Calculated properties

Formula; System; Functional; Remark; ΔE_sub (static, no vibrations) [kJ/mol]; Estimated sublimation enthalpy ΔH_sub at 298 K (static ΔE_sub − 2RT) [kJ/mol]
solid Lu(diglyme)(hfac)3; molecular crystal, space group Pna21, 4 formula units per primitive cell, hypothetical packing copied from the Tb analogue; r2SCAN+rVV10//rev-vdW-DF2; the same calculation in rev-vdW-DF2 missed its lab check on differences between like compounds; 170.3; 165.3
solid V(C9H18N)4 (C9H18N has SMILES CC(C)(C)C(=[N-])C(C)(C)C); molecular crystal, space group Pnna, 4 formula units per primitive cell; r2SCAN+rVV10//rev-vdW-DF2; the same calculation in rev-vdW-DF2 missed its lab check on differences between like compounds; 177.5; 172.5